cubic InAs (F-43m, cubic), hydrostatic tensile loading / RPBE / negative pressure −P at an average linear strain of 12%: 6.33 GPa / negative pressure −P at an average linear strain of 14%: 6.39 GPa / negative pressure −P at an average linear strain of 16%: 6.33 GPa / negative pressure −P at an average linear strain of 18%: 6.17 GPa